Task: estimate the DD-r2SCANH with spin-orbit coupling result for CaY2Se4 [I-42d, tetragonal].
Answer: calculated band gap 2.74 eV

Task: estimate the r2SCAN+rVV10 result for Ac4Bi3Po [R-3m, rhombohedral].
Answer: calculated band gap 0.00 eV

Q: What does r2SCAN+rVV10 give for RbKPtBi2 [Cmcm, orthorhombic]?
A: The density is 7.09 g/cm³, the energy above competing phases is -13 meV/atom and the cohesive energy is 3.03 eV/atom.

Q: What does a calculation of effective masses (r2SCAN on HSE06+D3's structure, without spin-orbit coupling) give for Pd2OBr2 [I4_1/amd, tetragonal]?
A: The mean hole mass is 1.07 mₑ, the density-of-states mass of the electrons is 3.76 mₑ, the electron mass in the lightest direction is 0.72 mₑ, the electron mass in the heaviest direction is 2.62 mₑ, the electrons' distance to the next band at their edge is 0.88 eV and the density-of-states mass of the holes is 1.72 mₑ.

Q: What does PBEsol, for the best-conducting or the mean polarisation give for Hf3C2As [P6_3/mmc, hexagonal] (wavelength: 633, thickness: 10) (remark: above a zero of ε1 at 1.21 eV that is too damped to count)?
A: The energy of the lowest plasmon for the best-conducting or the mean polarisation is 20.25 eV.

Q: What does HSE06 give for InSbO4 [P2/c, monoclinic]?
A: The magnetic moment is 0.00 μB per atom.

Q: What does r2SCAN give for CH2 [Pnma]?
A: The magnetic moment is 0.00 μB per atom.

Q: What does r2SCAN give for ZrMoP [P-62m, hexagonal]?
A: The formation energy is -1.07 eV per atom.